DFT results

GGA-PBEsol predicts that Au substituting for Ru in YRu2Ga2B (P4/mmm) (1 in 8) has a substitution energy of 1.63 eV.
optPBE-vdW predicts that a substitutional Al impurity at the Mg site (Al_Mg) in tetragonal Mg2In9Sn (P4/mmm) (site fraction 1/4) (remark: doubtful: it includes the strain energy of another functional's geometry) has a substitution energy of 0.62 eV.
MACE-MPA-0 (machine-learned potential) predicts that a substitutional Ca impurity at the Ti site (Ca_Ti) in B11 TiAu (P4/nmm) (site fraction 1/16) has a substitution energy of 1.48 eV.
PBEsol+D3(BJ) gives a substitutional C impurity at the N site (C_N) (site 1 of 6) in monoclinic ordered SnGe0.5Si1.5N4 (Cm) (site fraction 1/16) (remark: doubtful: it includes the strain energy of another functional's geometry) a substitution energy of 3.79 eV.